Simulation summary

Within r2SCAN+rVV10//rev-vdW-DF2, the reaction Ir(C2H4)2(acac)* + O* → Ir(C2H4)2* + CH3C(O)2CHC(CH3)O* on Ir(211) (acac: acetylacetonate) (remark: the same calculation in rev-vdW-DF2 missed its lab check; only an estimate, as no saddle converged) is found to have a barrier height from the separately adsorbed reactants of 2.15 eV.
Within DD-PBE0 on HSE06 geometries, interstitial carbon in 4H-SiC (4H polytype, charge 0, spin 1, about Cs symmetry, nucleus: Si with 4 C at 1.78 to 1.88 Å, 1.78 Å from the atom with the most spin, mean of 2 alike) is found to have a ∫(ρ↑ − ρ↓) dV over the atom's Voronoi cell of 0.050 electrons.
Within transition-state theory on HSE06-D3(BJ)//r2SCAN+rVV10, the reaction Ru(tmm)(CO)2* + H2 → Ru(tmm)(CO)(H2)* + CO on amorphous Si3N4 with 4.3 NH2 and 4.3 NH per nm², carrying the product of Ru(tmm)(CO)3 → Ru(tmm)(CO)2* + CO (1.16 nm² periodic slab, gas held at 10 Pa) (remark: not checked against measurements; a lower path may exist; its edge-sharing tetrahedra may be unusually reactive; one patch of a glass that a learned potential made; the slab has a lower form; with estimated vibrations) is found to have a log10 of the net rate per site in s⁻¹ at 150 °C, for this reaction in the absence of competing ones of -18.3, a log10 of the net rate per site in s⁻¹ at 250 °C, for this reaction in the absence of competing ones of -14.0, a log10 of the net rate per site in s⁻¹ at 350 °C, for this reaction in the absence of competing ones of -11.2 and a log10 of the net rate per site in s⁻¹ at 450 °C, for this reaction in the absence of competing ones of -9.1.
Within RPBE ΔSCF on r2SCAN+rVV10 geometries, a surface Ru atom (bonded to 2 H, O and 9 Ru; 1.1 Å below the adsorbate-free surface's top heavy atom) beside reacted AsH3 (split into As (on Ru) and 3 × H (on Ru)) on O(2×2)/Ru(0001) surface with hcp-site O at 1/4 ML coverage (coverage 0.99 × 10¹⁴ cm⁻²) (remark: its lab check passed, but had no case like this; other products may be lower) is found to have a Ru 3d5/2 core-level binding energy relative to E_F (calibrated against one experimental peak) of 280.00 eV and a ΔE_B(Ru 3d5/2) relative to the substrate line of 0.00 eV.